DFT results

Calculations on RbScTe2 (No. 194) with GW (G₀W₀@HSE06) yield a calculated band gap E_g of 2.12 eV.
Calculations on Ta3WC4 (No. 221) with MS2 yield a ΔH_f of -0.34 eV/atom.
With SG4, we obtain for Be2Zn5S5Se2 (No. 160) a calculated band gap E_g of 1.87 eV.
Calculations on tetragonal perovskite BaTiO3 (under +3.6% shear between [100] and [001]) with r2SCAN yield a calculated band gap E_g of 2.40 eV. When unstrained BaTiO3 (tetragonal, P4mm) is measured, the band gap is 3.2 eV (approximate).